B7N4P3 [I-4m2] | GW (G₀W₀@r²SCAN) | theoretical bandgap: 1.73 eV